Calculated properties

Within r2SCAN meta-GGA, FLaSe2 (#8) is found to have a distance to the next valence band of 0.62 eV. Within r2SCAN+rVV10, Cs3NdSe6Tm2 (#12) is found to have a distance to the next valence band of 0.00 eV.